We ran r²SCAN on MnCuAl2 (space group P4/mmm) and found that its current spin polarization (I_maj − I_min)/(I_maj + I_min) is 0.00 %, its ħω_p (minimum over directions) is 4.46 eV, its plasma frequency maximized over polarization directions is 4.71 eV, its ρλ figure of merit is 14.5 10⁻¹⁶ Ω m², its best-axis ρλ product is 14.3 10⁻¹⁶ Ω m² and its worst-axis ρλ product is 14.8 10⁻¹⁶ Ω m².
When GdIrIn (space group P-62m) is calculated with r2SCAN+rVV10, the magnetic moment per atom is 0.00 μB per atom.
When Ga1 Ni1 Y1 (space group Pnma) is calculated with r²SCAN, the volumetric mass density is 6.75 g/cm^3, the signed distance to the hull of all other phases (positive above) is -27 meV per atom, the E_coh is 4.53 eV atom⁻¹ and the density of states at the Fermi level is 0.60 per eV per atom.
We ran r²SCAN on Sc4RuCu3 (space group Im-3m) and found that its magnetic moment per atom is 0.00 μB per atom.
We ran r²SCAN on the (211) surface plane of Al4 La1 Mg8 (space group I4/mmm) and found that its γ_surf is 0.89 J m-2.
When Er2 O6 Te1 (space group P4₂/mnm) is calculated with HSE (remark: 4f moments left out), the magnetic moment per atom is 0.00 μB per atom.
When the (021) surface plane of As1 Se15 Zn16 (space group Cm) is calculated with r²SCAN, the γ_surf is 0.39 J m-2.
We ran a hydrogen-like model (on r2SCAN+rVV10's band mass) on interstitial H (Hᵢ) in Ag2 Hg1 S1 Se3 Si1 (space group Cm) (remark: a hydrogen-like estimate) and found that its EC − ED (HSE06) is 0.01 eV and its min(ET − EV, EC − ET) for the deepest defect level in HSE06 is 0.01 eV.
When ilmenite CdTiO3 (space group R-3) is calculated with r²SCAN, the ΔEf is -2.56 eV atom⁻¹. When it is measured, the formation enthalpy is -1186.6 kJ/mol (hexagonal, 298 K).
We ran r²SCAN on HfNi4Pd (space group F-43m) and found that its volumetric mass density is 11.43 g/cm^3, its signed distance to the hull of all other phases (positive above) is -14 meV per atom, its E_coh is 5.28 eV atom⁻¹ and its density of states at the Fermi level is 0.79 per eV per atom.
We ran r²SCAN on interstitial C (Cᵢ) in Ag4 Al2 Zn3 (space group P-1) and found that its binding energy of a single interstitial C atom is -2.72 eV, its ΔV on adding one C atom is 10.5 Å3 and its change in the cell's net magnetic moment due to a single carbon interstitial is 0.00 Bohr magnetons.
When the (112) surface plane of In3 Sr1 Zn1 (space group I4mm) is calculated with RPBE (remark: relaxed again to a volume 9% larger than its try's), the Ead of N using RPBE is 0.75 eV.